First-principles data

r2SCAN+rVV10//rev-vdW-DF2 predicts that the bond-breaking step HCOOH* → CHOH* + oxygen adatom on ruthenium (0001) with a preadsorbed CO density of 5.9 nm⁻² (in-plane cell area 1.02 nm²) (remark: the same calculation in rev-vdW-DF2 missed its lab check on clean surfaces' barriers; an adsorbed state may be short-lived) has a reverse activation energy relative to the separately adsorbed products of 1.52 eV.